First-principles data

gaseous Rh(CO)2 / ωB97M-V//ωB97X-D3(BJ) / GS spin multiplicity: 2
gaseous OsF2⁻, anion of: osmium difluoride / ωB97M-V//ωB97X-D3(BJ) / GS spin multiplicity: 4
gaseous [MoI5]2 / ωB97M-V//PBE0-D3(BJ) (remark: spin-contaminated; a ground state's spin is unsure) / multiplicity of the most stable spin state: 3
gaseous Mn(CO)5⁺, cation of: pentacarbonylmanganese / ωB97M-V//ωB97X-D3(BJ) / GS spin multiplicity: 1
gaseous In(NCO)2⁺, cation of: bis(isocyanato)indium / ωB97M-V//ωB97X-D3(BJ) / GS spin multiplicity: 1
gaseous Sb(SiMe3)2⁺, cation of: bis(trimethylsilyl)antimony / ωB97M-V//ωB97X-D3(BJ) (remark: a ground state's spin is unsure) / GS spin multiplicity: 1
gaseous RuOCl⁻, anion of: chlorooxoruthenium / ωB97M-V//ωB97X-D3(BJ) / GS spin multiplicity: 5
gaseous NiCpH⁺, rearranged, cation of: (cyclopentadienyl)hydridonickel / ωB97M-V//ωB97X-D3(BJ) / GS spin multiplicity: 2
gaseous Sr(allyl)⁻, anion of: (allyl)strontium / ωB97M-V//ωB97X-D3(BJ) / GS spin multiplicity: 1
gaseous Nb(O)H2⁺, rearranged, cation of: dihydridooxoniobium / ωB97M-V//ωB97X-D3(BJ) (remark: a ground state's spin is unsure) / GS spin multiplicity: 3
gaseous TaF2(OH)⁻, anion of: difluoro(hydroxo)tantalum / ωB97M-V//ωB97X-D3(BJ) / GS spin multiplicity: 2
gaseous As(OMe)⁺, cation of: methoxoarsenic / ωB97M-V//ωB97X-D3(BJ) / GS spin multiplicity: 2
gaseous SnF2(NH2)⁺, cation of: amidodifluorotin / ωB97M-V//ωB97X-D3(BJ) (remark: a structure keeps a stray imaginary mode) / GS spin multiplicity: 1
gaseous W(OC6H5)Cl4 / ωB97M-V//ωB97X-D3(BJ) / GS spin multiplicity: 2
gaseous Ta(OMe)2, name: dimethoxotantalum / ωB97M-V//ωB97X-D3(BJ) (remark: a ground state's spin is unsure) / GS spin multiplicity: 2
gaseous SnCl2(OtBu)⁺, cation of: (tert-butoxo)dichlorotin / ωB97M-V//ωB97X-D3(BJ) (remark: the ion is at best metastable) / GS spin multiplicity: 1
gaseous Ti(NMe2)2⁻, anion of: bis(dimethylamido)titanium / ωB97M-V//ωB97X-D3(BJ) / GS spin multiplicity: 2
gaseous Al(vinyl), name: vinylaluminium / ωB97M-V//ωB97X-D3(BJ) / GS spin multiplicity: 1
gaseous FeH(CO)4, name: tetracarbonylhydridoiron / ωB97M-V//ωB97X-D3(BJ) / GS spin multiplicity: 2
gaseous WHF3⁻, anion of: trifluorohydridotungsten / ωB97M-V//ωB97X-D3(BJ) (remark: a ground state's spin is unsure) / GS spin multiplicity: 2
gaseous NiBr2⁺, rearranged, cation of: nickel dibromide / ωB97M-V//ωB97X-D3(BJ) (remark: a ground state's spin is unsure; spin-contaminated) / GS spin multiplicity: 2
gaseous InHBr⁻, anion of: bromohydridoindium / ωB97M-V//ωB97X-D3(BJ) / GS spin multiplicity: 1
gaseous CuS⁻, anion of: copper monosulfide / ωB97M-V//ωB97X-D3(BJ) / GS spin multiplicity: 1
gaseous MoH⁻, anion of: molybdenum monohydride / ωB97M-V//ωB97X-D3(BJ) (remark: a ground state's spin is unsure) / GS spin multiplicity: 5
gaseous Ti(NMe2)3 / ωB97M-V//PBE0-D3(BJ) / multiplicity of the most stable spin state: 2
gaseous Ir(OMe)⁻, anion of: methoxoiridium / ωB97M-V//ωB97X-D3(BJ) (remark: a ground state's spin is unsure) / GS spin multiplicity: 2
gaseous PdCl2(PMe3)⁺, cation of: dichloro(trimethylphosphine)palladium / ωB97M-V//ωB97X-D3(BJ) / GS spin multiplicity: 2
gaseous NbF4 / ωB97M-V//ωB97X-D3(BJ) / GS spin multiplicity: 2
gaseous RhO2, name: rhodium dioxide / ωB97M-V//ωB97X-D3(BJ) / GS spin multiplicity: 2
gaseous Mo(MeCp)(NO), name: (methylcyclopentadienyl)(nitrosyl)molybdenum / ωB97M-V//ωB97X-D3(BJ) (remark: a ground state's spin is unsure) / GS spin multiplicity: 3
gaseous Ru(dmae)2, name: bis(2-dimethylaminoethoxo)ruthenium / ωB97M-V//ωB97X-D3(BJ) (remark: a ground state's spin is unsure) / GS spin multiplicity: 3
gaseous Ni(PH3)⁺, cation of: (phosphine)nickel / ωB97M-V//ωB97X-D3(BJ) / GS spin multiplicity: 2